manganese mononitride (Pmmn) by r2SCAN => net moment 0.00 μB per atom